Calculated properties

Formula	Symmetry	Case	Functional	Remark	Surface formation energy [J/m^2]
Pu2Ni2Sn	P4/mbm	(100) surface, 10.5 Å film	optPBE-vdW	not the ground state; doubtful: it includes the strain energy of another functional's geometry	1.37
Co2Pt2NiAl(110)	P4mm, No. 99	7.6 Å film	PBEsol	-	2.38
Th2NSbO(100)	I-4m2, No. 119	12.0 Å film	LDA	doubtful: it includes the strain energy of another functional's geometry	1.57
CuSn2As3	Cc	(010) surface, 18.7 Å film	LDA	doubtful: it includes the strain energy of another functional's geometry	0.74
Co2PtNi3(010)	Amm2, No. 38	5.1 Å film	HSEsol	doubtful: it includes the strain energy of another functional's geometry	1.99
Sr2Sn	Pnma	(001) surface, 15.0 Å film	PBEsol	-	0.58
H2MnOCl2(100)	Pnma, No. 62	13.3 Å film	r2SCAN	-	0.23
CaMg5Sn6(010)	C2/m, No. 12	21.5 Å film	PBEsol	-	0.60
HgGaSbTe(11-20)	R3m, No. 160	11.1 Å film	PET-OMAD-S (machine-learned potential)	-	0.29
Nb2CuCS2	P3m1	(11-20) surface, 10.0 Å film	vdW-DF3-opt1	doubtful: it includes the strain energy of another functional's geometry	1.67
Zn2ZrF8(001)	C2/m, No. 12	4.3 Å film	PBEsol	-	0.17
BaRuCoO5	C2/c	(110) surface, 10.4 Å film	WC	doubtful: it includes the strain energy of another functional's geometry	0.72